Simulation summary

According to r2SCAN, a (012) slab of Y3Ni2Ga9 (Immm) (spin-paired calculation) has a WF of 3.8 eV.